Ir2FeSi (P4/mmm) | r2SCAN | reflectance (450 nm) 50 % | reflectance (550 nm) 51 % | reflectance (633 nm) 51 % | reflectance (650 nm) 51 %
Li2SnN2 (P-3m1) | r2SCAN | electron mass (in the ab plane) 0.26 m_e | electron mass (along c) 0.32 m_e
YPd2Sn2 (I4/mmm) | r2SCAN | states at the Fermi level per eV per atom of its element (Y 4d) 0.88 | states at the Fermi level per eV per atom of its element (Pd 4d) 0.29 | states at the Fermi level per eV per atom of its element (Sn 5s) 0.051 | states at the Fermi level per eV per atom of its element (Sn 5p) 0.37
NpCuPO (P4/nmm) | r2SCAN | reflectance (450 nm) 33 % | reflectance (550 nm) 39 % | reflectance (633 nm) 44 % | reflectance (650 nm) 45 %
Ti4AsSe5 (C2/m) | r2SCAN | nearest neighbours (Ti–Se) 2.51 Å | nearest neighbours (Ti–As) 2.53 Å
In2Bi (I4/mmm) | r2SCAN+rVV10 | mean Bader charge (In) 0.12 e | mean Bader charge (Bi) -0.24 e
Gd2PtBr2 (R-3m) | r2SCAN+rVV10 | formation energy -1.66 eV per atom
Th2Au (I4/mcm) | r2SCAN | plasma frequency 3.90 eV | rms Fermi velocity 3.75 ×10⁵ m/s | resistivity times mean free path 13.3 ×10⁻¹⁶ Ω m² | lowest plasma frequency 3.63 eV | highest plasma frequency 4.38 eV | resistivity times mean free path along best axis 11.3 ×10⁻¹⁶ Ω m²
Sc5HfIr6 (Immm) | r2SCAN | nearest neighbours (Hf–Ir) 2.77 Å | nearest neighbours (Sc–Ir) 2.78 Å
TaCo3B2 (Imma) | r2SCAN | elastic constant (C44) 199 GPa | elastic constant (C55) 184 GPa | elastic constant (C66) 124 GPa
K2MgS2 (Ibam) | r2SCAN+rVV10 | volume 27.1 Å³ per atom
Bi2MnSbO8 (Cmmm) | r2SCAN+U | sizes of spin moments (with spin-orbit coupling, Mn) 3.57 μB
Rb3RuO3 (Cmcm) | HSE06 | calculated least direct gap 2.51 eV
Na2PbUBr8 (P2/m) | HSE06 | sizes of the largest moments within atomic spheres (U) 1.94 μB
KAlSi3O8 (P-1) | r2SCAN with spin–orbit coupling | valence spin splitting 0.00 meV | valence spin splitting coefficient α 0.00 eV Å | conduction spin splitting 0.00 meV | conduction spin splitting coefficient α 0.00 eV Å
La3Co2Si2N3 (I4/mmm) | r2SCAN | interband ε2 (0.5 eV) 7.3 | interband ε2 (0.75 eV) 12 | interband ε2 (1 eV) 9.3 | interband ε2 (1.25 eV) 4.8 | interband ε2 (1.5 eV) 5.6 | interband ε2 (2 eV) 9.9
(NH4)2MoF6 (P-3m1) | r2SCAN+U+rVV10 | magnetisation 0.16 T
La4AuAsTe2 (P2/m) | r2SCAN+rVV10 | states at the Fermi level per eV per atom of its element (Te 5p) 0.098
VMoTe4 (P-6m2) | HSE06 | calculated least direct gap 0.62 eV | calculated band gap with spin-orbit coupling 0.43 eV
MnTiN2 (Pnma) | r2SCAN | mean Bader charge (Mn) 1.38 e | mean Bader charge (Ti) 1.96 e | mean Bader charge (N) -1.67 e
MoFe4Al3 (P4/mmm) | r2SCAN (remark: metallic, and in good metals electrons carry most of the heat) | bulk over shear modulus 1.76 | longitudinal sound speed 6.08 km/s | transverse sound speed 3.46 km/s | mean sound speed 3.85 km/s | Debye temperature 489 K | minimum lattice thermal conductivity 1.3 W/(m K)
Ca6IrTe2 (P-62m), Ir-193 Moessbauer spectrometry | r2SCAN+rVV10 | isomer shift against Ir metal (Ir) 1.36 mm/s
LiTlPaTe3 (P2_1/m) | HSE06 | calculated band gap 1.95 eV
Y4ScSe5 (I4/m) | r2SCAN | mean Bader charge (Y) 1.69 e | mean Bader charge (Sc) 1.56 e | mean Bader charge (Se) -1.66 e
CsNpOsO6 (Imma) | r2SCAN | mean Bader basin volume (Cs) 37.6 Å³ | mean Bader basin volume (Np) 14.2 Å³ | mean Bader basin volume (Os) 10.5 Å³ | mean Bader basin volume (O) 14.5 Å³
Mg6PdZn (I4/mmm) | r2SCAN | field gradient Vzz (Pd) 0.46 ×10²¹ V/m² | field gradient's asymmetry (Pd) 0.00 | quadrupole coupling size (Pd) 7.38 MHz | highest NQR line (Pd) 2.21 MHz | field gradient Vzz (Zn) 1.19 ×10²¹ V/m² | field gradient's asymmetry (Zn) 0.00
LaNi4Al (P-6m2) | r2SCAN | mean Bader charge (La) 1.39 e | mean Bader charge (Ni) -0.71 e | mean Bader charge (Al) 1.45 e
Sr4CuGa3 (Pmm2) | r2SCAN | absorption of a small sphere in water (400 to 700 nm) 28 μm²/μm³ | absorption of a small sphere in water (700 to 1350 nm) 8.2 μm²/μm³
CsK2LiBr4 (Cmcm) | r2SCAN+rVV10 shifted to the HSE06 gap | refractive index at 589 nm (along a) 1.66 | refractive index at 589 nm (along b) 1.66 | refractive index at 589 nm (along c) 1.65
T-phase Mg3Mn2Al18 | r2SCAN with spin–orbit coupling | orbital moments (spins along a, Mn) 0.007 μB
LaAuOSe (P4bm) | r2SCAN | nearest neighbours (La–O) 2.37 Å | nearest neighbours (Au–Se) 2.58 Å
Sc8PtGa2 (C2/m) | r2SCAN | elastic constant (C46) 5.2 GPa